Simulation summary

With r2SCAN, we obtain for FeTaO4 in C2/m an average bond length from Fe to its 6 closest atoms of 2.036 Å.
With PBEsol, we obtain for orthorhombic Zr-Nb-Fe-Co compound ZrNbFe2Co2 in Imm2 an average bond length from Fe to its 6 closest atoms of 2.381 Å.
Calculations on monoclinic C1 Fe1 Na3 O7 Si1 in P2_1/m with r2SCAN (remark: not the ground state) yield an average bond length from Fe to its 6 closest atoms of 2.067 Å.
Calculations on monoclinic Fe2 O7 P2 in C2/m with r2SCAN yield an average bond length from Fe to its 6 closest atoms of 2.143 Å.
Calculations on monoclinic Fe3S4 (iron sulfide) in C2/m with r2SCAN yield an average bond length from Fe to its 6 closest atoms of 2.312 Å.